According to r2SCAN+rVV10, Sn_W–V_Se complex in free-standing monolayer 2H-WSe2 (remark: such values missed their lab check) has an ε(-/2-) − Ev of 1.77 eV, an Ec − ε(-/2-) of -0.07 eV and a (-1/-2) transition level referenced to vacuum of -3.57 eV. At the r2SCAN+rVV10 + SOC level, the intralayer S interstitial in freestanding monolayer 2H-MoS2 under 2% biaxial tensile strain (remark: the same atoms are lower as another defect; such values missed their lab check) shows an ε(2+/+) − Ev of -0.48 eV, an Ec − ε(2+/+) of 1.77 eV, a (+2/+1) transition level referenced to vacuum of -6.50 eV, an ε(+/0) − Ev of 0.17 eV, an Ec − ε(+/0) of 1.12 eV and a (+1/0) transition level referenced to vacuum of -5.84 eV.